## ZnZrO3 (zinc zirconium oxide) (No. 161), (11-20)-oriented surface, 5.3 Å thin film
revPBE results
VBM depth below vacuum: 6.17 eV

## intermetallic Ag2Cu, thin film exposing the (0001) face, ~13 Å slab cut parallel to the {111} planes of the cubic parent structure
DFT (r2SCAN) results
theoretical energy band gap: 0.00 eV

## TiMo3N4 (titanium molybdenum nitride) (No. 194), neutral Mo-on-Ti antisite (Mo_Ti), 32 atoms/cell
DFT (PBE) results
near-Fermi-level density of states (DOS, window half-width ≈ 0.4 eV): 0.473 states/eV per atom

## TiRu3O8 (titanium ruthenium oxide) (No. 148)
PBEsol+U results
near-Fermi-level density of states (DOS, window half-width ≈ 0.4 eV): 0.663 states/eV per atom

## intermetallic RhAuPb4 (No. 97), (100)-oriented surface, 10.4 Å thin film
PET-OMAD-S (machine-learned potential) results
surface energy σ: 0.45 J m-2

## Ta3Hf2C5 (I4/mmm), O substituting for C (next to 6 Ta), 10% O
DFT (PBEsol) results
near-Fermi-level density of states (DOS, window half-width ≈ 0.4 eV): 0.319 states/eV per atom

## Ge4Si (No. 12), (001)-oriented surface, H-passivated thin film, t = 5.5 Å
DFT (LDA) results
VBM depth below vacuum: 5.27 eV

## Sr2HfZrO6 (strontium hafnium zirconium oxide) (No. 87)
DFT (r2SCAN) results
volume per atom: 13.8 Å³ per atom

## C49 TiSi2, (100)-oriented surface, 5.3 Å thin film
DFT (LDA) results
near-Fermi-level density of states (DOS, window half-width ≈ 0.2 eV): 0.823 states/eV per atom

## rutile GeO2 (P42/mnm), (001) surface, 5.8 Å film
DFT (LDA) results
electron affinity χ: 5.85 eV

## Zr3O (zirconium oxide) (No. 182), W incorporated on the Zr sublattice (W_Zr), 1/18 substitution
DFT (PBE) results
near-Fermi-level density of states (DOS, window half-width ≈ 0.4 eV): 0.650 states/eV per atom

## GaAlO3 (gallium aluminum oxide) (No. 8), neutral Al vacancy (V_Al) (4-fold site), 30-atom supercell, referenced to the pure elements
SevenNet-0 (machine-learned potential) results
formation enthalpy: 11.96 eV